[PBEsol] Hg2Mg3ZnS6 (space group Cm): shear modulus (Hill average) = 17.89 GPa, Young's modulus (Hill average) = 48.86 GPa, highest zone-centre vibration of the computed cell = 353.4 cm⁻¹, energy of mixing from HgZn2S3 and HgMg2S3 in the R3m structure = 4.509 meV/atom, Poisson's ratio (Hill average) = 0.366, longitudinal speed of sound in a polycrystal = 4.368 km/s
[SevenNet-0+D3(BJ) (machine-learned potential)] YSc3Al2N6 (space group P2/m, monoclinic): shear modulus (Hill average) = 119.0 GPa, Young's modulus (Hill average) = 304.3 GPa, Poisson's ratio (Hill average) = 0.279, longitudinal speed of sound in a polycrystal = 9.216 km/s, transverse speed of sound in a polycrystal = 5.103 km/s, elastic Debye temperature = 762.0 K
[PET-MAD-S 1.6 (machine-learned potential)] Ga2AlN2As (space group P3m1, trigonal): shear modulus (Hill average) = 56.77 GPa, Young's modulus (Hill average) = 148.3 GPa, elastic constant C11 = 192.4 GPa, elastic constant C12 = 81.38 GPa, elastic constant C13 = 85.54 GPa, elastic constant C33 = 270.6 GPa
[r2SCAN] In5P2As2Sb (space group Imm2, orthorhombic): shear modulus (Hill average) = 29.01 GPa, Young's modulus (Hill average) = 74.58 GPa, Poisson's ratio (Hill average) = 0.285, Vickers hardness (empirical estimate) = 4.381 GPa, longitudinal speed of sound in a polycrystal = 4.282 km/s
[PET-OMat-S+D3(BJ) (machine-learned potential)] ordered CdCl1.5Br0.5 (space group Pmm2, orthorhombic): shear modulus (Hill average) = 8.32 GPa, Young's modulus (Hill average) = 21.93 GPa, Poisson's ratio (Hill average) = 0.319
[PET-OMAD-S (machine-learned potential)] Ba4MgTe5 (space group R-3m): shear modulus (Hill average) = 16.11 GPa, Young's modulus (Hill average) = 41.66 GPa, elastic constant C11 = 49.37 GPa, elastic constant C12 = 24.67 GPa, elastic constant C13 = 24.95 GPa, elastic constant C33 = 54.03 GPa
[PBEsol] AuSbO4 (space group C2/c, monoclinic): shear modulus (Hill average) = 22.83 GPa, Young's modulus (Hill average) = 57.01 GPa, Poisson's ratio (Hill average) = 0.249, longitudinal speed of sound in a polycrystal = 3.259 km/s, transverse speed of sound in a polycrystal = 1.885 km/s
[PBEsol] KGeSb (space group P3m1): shear modulus (Hill average) = 16.47 GPa, Young's modulus (Hill average) = 41.40 GPa, elastic constant C11 = 63.58 GPa, elastic constant C12 = 16.59 GPa, elastic constant C13 = 16.44 GPa, elastic constant C33 = 37.08 GPa
[PET-OMat-S (machine-learned potential)] MnCoNiCd (space group F-43m, cubic): shear modulus (Hill average) = 49.95 GPa, Young's modulus (Hill average) = 133.6 GPa, elastic constant C11 = 169.3 GPa, elastic constant C12 = 120.5 GPa, elastic constant C44 = 80.38 GPa, Poisson's ratio (Hill average) = 0.337
[PBEsol] AuCuInGaSe4 (space group I-4, tetragonal): shear modulus (Hill average) = 20.28 GPa, Young's modulus (Hill average) = 55.14 GPa, elastic constant C11 = 83.34 GPa, elastic constant C12 = 58.02 GPa, elastic constant C13 = 55.97 GPa, elastic constant C33 = 80.90 GPa
[PET-OMat-S (machine-learned potential)] Mg3ZrPd4 (space group P4/mmm): shear modulus (Hill average) = 20.79 GPa, Young's modulus (Hill average) = 58.17 GPa, elastic constant C11 = 99.34 GPa, elastic constant C12 = 95.84 GPa, elastic constant C13 = 89.67 GPa, elastic constant C33 = 118.4 GPa
[PET-OMat-S (machine-learned potential)] MgNiO2 (space group P4/mmm, tetragonal): shear modulus (Hill average) = 97.37 GPa, Young's modulus (Hill average) = 243.8 GPa, highest zone-centre vibration of the computed cell = 536.8 cm⁻¹, Poisson's ratio (Hill average) = 0.252, longitudinal speed of sound in a polycrystal = 7.657 km/s, transverse speed of sound in a polycrystal = 4.408 km/s
[PET-OMAD-S (machine-learned potential)] CsZnAs (space group P4/nmm, tetragonal): shear modulus (Hill average) = 19.99 GPa, Young's modulus (Hill average) = 47.65 GPa, elastic constant C11 = 55.70 GPa, elastic constant C12 = 13.97 GPa, elastic constant C13 = 16.49 GPa, elastic constant C33 = 32.56 GPa
[BEEF-vdW] CsKRbIrH6 (space group F-43m, cubic): shear modulus (Hill average) = 10.87 GPa, Young's modulus (Hill average) = 28.15 GPa, highest zone-centre vibration of the computed cell = 1952 cm⁻¹, Poisson's ratio (Hill average) = 0.294, longitudinal speed of sound in a polycrystal = 2.943 km/s, transverse speed of sound in a polycrystal = 1.589 km/s
[PET-OMAD-S (machine-learned potential)] Ca2PtH4 (space group I4/mmm, tetragonal): shear modulus (Hill average) = 36.33 GPa, Young's modulus (Hill average) = 89.51 GPa, elastic constant C11 = 111.5 GPa, elastic constant C12 = 25.72 GPa, elastic constant C13 = 28.57 GPa, elastic constant C33 = 112.4 GPa
[PBEsol] Ag2SbGaO4 (space group P-3m1, trigonal): shear modulus (Hill average) = 28.61 GPa, Young's modulus (Hill average) = 79.15 GPa, elastic constant C11 = 131.1 GPa, elastic constant C12 = 66.58 GPa, elastic constant C13 = 96.74 GPa
[rVV10] W4STe7 (space group P3m1): shear modulus (Hill average) = 29.83 GPa, Young's modulus (Hill average) = 72.62 GPa, elastic constant C11 = 131.1 GPa, elastic constant C12 = 26.26 GPa, elastic constant C13 = 14.64 GPa, elastic constant C33 = 52.22 GPa
[r2SCAN] GeSi3 (space group P2/m): shear modulus (Hill average) = 66.33 GPa, Young's modulus (Hill average) = 160.2 GPa, Poisson's ratio (Hill average) = 0.207, Vickers hardness (empirical estimate) = 10.02 GPa, longitudinal speed of sound in a polycrystal = 7.556 km/s
[SevenNet-l3i5 (machine-learned potential)] NaTl2TaO4 (space group Cm, monoclinic): shear modulus (Hill average) = 10.98 GPa, Young's modulus (Hill average) = 28.94 GPa, Poisson's ratio (Hill average) = 0.318, longitudinal speed of sound in a polycrystal = 2.438 km/s, transverse speed of sound in a polycrystal = 1.260 km/s, elastic Debye temperature = 153.9 K
[PBEsol] monoclinic KO3Cl (space group P21/m): shear modulus (Hill average) = 8.65 GPa, Young's modulus (Hill average) = 22.11 GPa, Poisson's ratio (Hill average) = 0.278, longitudinal speed of sound in a polycrystal = 3.454 km/s, transverse speed of sound in a polycrystal = 1.915 km/s
[PET-OMat-S (machine-learned potential)] BaPb2Br5Cl (space group Cm, monoclinic): shear modulus (Hill average) = 5.52 GPa, Young's modulus (Hill average) = 14.90 GPa, Poisson's ratio (Hill average) = 0.350, longitudinal speed of sound in a polycrystal = 2.227 km/s, transverse speed of sound in a polycrystal = 1.070 km/s, elastic Debye temperature = 106.8 K
[PET-OMat-S (machine-learned potential)] ordered Hf0.5Ti0.5Rh3 (space group P4/mmm, tetragonal): shear modulus (Hill average) = 114.2 GPa, Young's modulus (Hill average) = 292.0 GPa, elastic constant C11 = 393.4 GPa, elastic constant C12 = 95.70 GPa, elastic constant C13 = 169.1 GPa, elastic constant C33 = 320.6 GPa
[MACE-MPA-0 (machine-learned potential)] Ni2In2Sb (space group P-3m1, trigonal): shear modulus (Hill average) = 30.61 GPa, Young's modulus (Hill average) = 82.01 GPa, elastic constant C11 = 119.6 GPa, elastic constant C12 = 72.25 GPa, elastic constant C13 = 57.84 GPa, elastic constant C33 = 152.9 GPa
[PBEsol] ZnHg3S2Se2 (space group C2): shear modulus (Hill average) = 18.14 GPa, Young's modulus (Hill average) = 49.38 GPa, highest zone-centre vibration of the computed cell = 290.3 cm⁻¹, energy of mixing from Hg2SSe and Zn2SSe in the I-42d structure = 7.159 meV/atom, Poisson's ratio (Hill average) = 0.361, longitudinal speed of sound in a polycrystal = 3.377 km/s